First-principles data

According to r2SCAN meta-GGA, Ti₃NH₄ (R3̄m) has a r2SCAN square-wire resistivity ρ (w = 8 nm, T = 300 K) of 28.5 uOhm cm.